Q: What does PET-MAD-S 1.6 (machine-learned potential) give for Ba1 Hg1 Sn1 Sr1 [P4/mmm, no. 123] (1 + 1 superlattice)?
A: The elastic stiffness constant C44 is 26.25 GPa, the Hill-averaged Poisson ratio is 0.196, the polycrystalline longitudinal elastic wave velocity v_l is 3.348 km/s, the polycrystalline shear wave velocity is 2.059 km/s and the elastic Debye temperature θ_D is 207.9 K.

Q: What does PET-OMat-S (machine-learned potential) give for Fe4 Ge1 Mn2 Si1 [P4/mmm, no. 123] (1 + 1 superlattice)?
A: The elastic stiffness constant C44 is 109.9 GPa, the Hill-averaged Poisson ratio is 0.317, the polycrystalline longitudinal elastic wave velocity v_l is 5.808 km/s, the polycrystalline shear wave velocity is 3.006 km/s and the elastic Debye temperature θ_D is 438.9 K.

Task: estimate the HSE06 hybrid DFT result for Ag1 Ga1 Se2 [P-4m2, no. 115].
Answer: elastic stiffness constant C44 24.61 GPa, Hill-averaged Poisson ratio 0.339, polycrystalline longitudinal elastic wave velocity v_l 3.837 km/s, polycrystalline shear wave velocity 1.893 km/s and elastic Debye temperature θ_D 216.1 K
When Ag1 Ga1 Se2 (chalcopyrite, I-42d) is measured, the Debye temperature is 156 K.

Q: What does PET-OMat-S (machine-learned potential) give for Cu1 Ir2 Zr1 [P4/mmm, no. 123]?
A: The elastic stiffness constant C44 is 112.1 GPa, the Hill-averaged Poisson ratio is 0.301, the polycrystalline longitudinal elastic wave velocity v_l is 4.825 km/s, the polycrystalline shear wave velocity is 2.574 km/s and the elastic Debye temperature θ_D is 344.9 K.

Q: What does EAM (force field) give for Co2 Cu1 [I4/mmm, no. 139]?
A: The elastic stiffness constant C44 is 94.48 GPa, the highest zone-center phonon frequency of the computed cell is 267.2 1/cm, the Hill-averaged Poisson ratio is 0.324, the polycrystalline longitudinal elastic wave velocity v_l is 5.167 km/s, the polycrystalline shear wave velocity is 2.639 km/s and the elastic Debye temperature θ_D is 391.6 K.

Q: What does MACE-MPA-0 (machine-learned potential) give for Co1 Nb1 Ru1 [P63/mmc, no. 194]?
A: The elastic stiffness constant C44 is 95.53 GPa, the highest zone-center phonon frequency of the computed cell is 224.9 1/cm, the Hill-averaged Poisson ratio is 0.312, the polycrystalline longitudinal elastic wave velocity v_l is 6.455 km/s, the polycrystalline shear wave velocity is 3.372 km/s and the elastic Debye temperature θ_D is 465.1 K.

Q: What does PET-OMAD-S (machine-learned potential) give for Hf2Nb2C2SeS [P-6m2] (1 + 1 superlattice)?
A: The elastic stiffness constant C44 is 132.3 GPa, the highest zone-center phonon frequency of the computed cell is 609.6 1/cm, the Hill-averaged Poisson ratio is 0.254, the polycrystalline longitudinal elastic wave velocity v_l is 5.680 km/s, the polycrystalline shear wave velocity is 3.260 km/s and the elastic Debye temperature θ_D is 443.5 K.

Q: What does PET-OMAD-S (machine-learned potential) give for As2 P1 Y3 [I4/mmm, no. 139]?
A: The elastic stiffness constant C44 is 34.53 GPa, the highest zone-center phonon frequency of the computed cell is 271.4 1/cm, the Hill-averaged Poisson ratio is 0.247, the polycrystalline longitudinal elastic wave velocity v_l is 5.306 km/s, the polycrystalline shear wave velocity is 3.074 km/s and the elastic Debye temperature θ_D is 356.1 K.

Task: estimate the PBEsol+D3(BJ) result for wurtzite CdSe.
Answer: elastic stiffness constant C44 12.02 GPa, Hill-averaged Poisson ratio 0.388, polycrystalline longitudinal elastic wave velocity v_l 3.611 km/s, polycrystalline shear wave velocity 1.547 km/s and elastic Debye temperature θ_D 173.2 K
Experimentally, it has a C44 of 13.15 GPa (single crystal, 298 K), a Poisson's ratio of 0.37, a longitudinal speed of sound of 3.86 km/s (300 K), a transverse speed of sound of 1.54 km/s (single crystal, 300 K, piezoelectrically active shear mode) and a Debye temperature of 180 K.

Task: estimate the optB86b-vdW result for wurtzite MgO [P63mc, no. 186].
Answer: elastic stiffness constant C44 60.73 GPa, Hill-averaged Poisson ratio 0.330, polycrystalline longitudinal elastic wave velocity v_l 7.891 km/s, polycrystalline shear wave velocity 3.979 km/s and elastic Debye temperature θ_D 581.0 K
In experiments on MgO (cubic, Fm-3m), the Poisson's ratio is 0.175 (293 K, polycrystal average from single-crystal data). In experiments on MgO (periclase, Fm-3m), the Debye temperature is 936 K (298 K, from elastic constants, from room-temperature elastic moduli). In experiments on MgO (rock salt, Fm-3m), the longitudinal speed of sound is 9.708 km/s (298 K, Hill average of single-crystal elastic constants, ultrasonic pulse) and the transverse speed of sound is 6.04 km/s (293 K, Hill average of single-crystal constants, resonance).

Task: estimate the MACE-MPA-0 (machine-learned potential) result for Li2 O2 Sr1 [I41/amd, no. 141].
Answer: elastic stiffness constant C44 36.96 GPa, highest zone-center phonon frequency of the computed cell 731.9 1/cm, Hill-averaged Poisson ratio 0.252, polycrystalline longitudinal elastic wave velocity v_l 5.897 km/s, polycrystalline shear wave velocity 3.397 km/s and elastic Debye temperature θ_D 464.8 K

Task: estimate the PET-OMat-S (machine-learned potential) result for Al1 Co2 Cu2 Ga1 Ru2 [P4mm, no. 99] (1 + 1 superlattice).
Answer: elastic stiffness constant C44 123.1 GPa and Hill-averaged Poisson ratio 0.340

Task: estimate the MACE-MPA-0 (machine-learned potential) result for Au1 Mg1 Pt1 Ta1 [P4/mmm, no. 123] (2 + 2 superlattice).
Answer: elastic stiffness constant C44 86.77 GPa, Hill-averaged Poisson ratio 0.320, polycrystalline longitudinal elastic wave velocity v_l 3.801 km/s, polycrystalline shear wave velocity 1.957 km/s and elastic Debye temperature θ_D 254.5 K

Task: estimate the DFT (PBEsol) result for Al2 As1 Bi1 Cs2 H2 [P3m1, no. 156] (1 + 1 superlattice).
Answer: elastic stiffness constant C44 17.28 GPa, Hill-averaged Poisson ratio 0.268, polycrystalline longitudinal elastic wave velocity v_l 3.249 km/s, polycrystalline shear wave velocity 1.829 km/s and elastic Debye temperature θ_D 202.6 K

Q: What does HSE06+D3(BJ) give for H1 Nb1 Se2 [R3m, no. 160]?
A: The elastic stiffness constant C44 is 26.64 GPa, the highest zone-center phonon frequency of the computed cell is 1358 1/cm and the Hill-averaged Poisson ratio is 0.212.

Q: What does PET-OMat-S (machine-learned potential) give for Ge1 Zr2 [I4/mcm, no. 140]?
A: The elastic stiffness constant C44 is 96.49 GPa, the highest zone-center phonon frequency of the computed cell is 246.1 1/cm, the Hill-averaged Poisson ratio is 0.216, the polycrystalline longitudinal elastic wave velocity v_l is 5.748 km/s, the polycrystalline shear wave velocity is 3.460 km/s and the elastic Debye temperature θ_D is 418.8 K.

Q: What does PET-OMAD-S (machine-learned potential) give for MgAl2Se4 [I-4]?
A: The elastic stiffness constant C44 is 28.26 GPa, the Hill-averaged Poisson ratio is 0.273, the polycrystalline longitudinal elastic wave velocity v_l is 3.985 km/s, the polycrystalline shear wave velocity is 2.226 km/s and the elastic Debye temperature θ_D is 252.5 K.

Task: estimate the DFT (PBEsol) result for Ag1 Ba1 Sb1 [P63/mmc, no. 194].
Answer: elastic stiffness constant C44 26.92 GPa, Hill-averaged Poisson ratio 0.240, polycrystalline longitudinal elastic wave velocity v_l 3.538 km/s, polycrystalline shear wave velocity 2.069 km/s and elastic Debye temperature θ_D 219.0 K

Task: estimate the PET-OMat-S (machine-learned potential) result for Cd2 Nb1 Zn1 [P4/mmm, no. 123].
Answer: elastic stiffness constant C44 72.38 GPa, highest zone-center phonon frequency of the computed cell 197.5 1/cm, Hill-averaged Poisson ratio 0.266, polycrystalline longitudinal elastic wave velocity v_l 4.457 km/s, polycrystalline shear wave velocity 2.517 km/s and elastic Debye temperature θ_D 314.4 K

Task: estimate the PET-OMAD-S (machine-learned potential) result for Ca2 Cu1 Ge3 Zn4 [P-4m2, no. 115].
Answer: elastic stiffness constant C44 11.12 GPa, Hill-averaged Poisson ratio 0.354, polycrystalline longitudinal elastic wave velocity v_l 4.139 km/s, polycrystalline shear wave velocity 1.965 km/s and elastic Debye temperature θ_D 251.9 K

Q: What does CHGNet 0.3.0 (machine-learned potential) give for Cl2 Cr1 F1 In1 [P4/mmm, no. 123]?
A: The elastic stiffness constant C44 is 7.04 GPa, the highest zone-center phonon frequency of the computed cell is 430.4 1/cm, the Hill-averaged Poisson ratio is 0.375, the polycrystalline longitudinal elastic wave velocity v_l is 3.473 km/s, the polycrystalline shear wave velocity is 1.553 km/s and the elastic Debye temperature θ_D is 183.5 K.

Q: What does PET-OMAD-S (machine-learned potential) give for Cu1 Ge1 P1 Zr1 [P4/nmm, no. 129]?
A: The elastic stiffness constant C44 is 82.88 GPa, the highest zone-center phonon frequency of the computed cell is 313.3 1/cm, the Hill-averaged Poisson ratio is 0.248, the polycrystalline longitudinal elastic wave velocity v_l is 5.829 km/s, the polycrystalline shear wave velocity is 3.373 km/s and the elastic Debye temperature θ_D is 449.3 K.

Task: estimate the SevenNet-l3i5 (machine-learned potential) result for Au2 Mg1 Y1 Zn2 [P-3m1, no. 164].
Answer: elastic stiffness constant C44 12.13 GPa, Hill-averaged Poisson ratio 0.401, polycrystalline longitudinal elastic wave velocity v_l 3.424 km/s, polycrystalline shear wave velocity 1.394 km/s and elastic Debye temperature θ_D 173.9 K

Task: estimate the MACE-MPA-0 (machine-learned potential) result for Mn3 Ni1 [P-6m2, no. 187].
Answer: elastic stiffness constant C44 59.74 GPa, highest zone-center phonon frequency of the computed cell 253.8 1/cm, Hill-averaged Poisson ratio 0.302, polycrystalline longitudinal elastic wave velocity v_l 5.640 km/s, polycrystalline shear wave velocity 3.002 km/s and elastic Debye temperature θ_D 448.3 K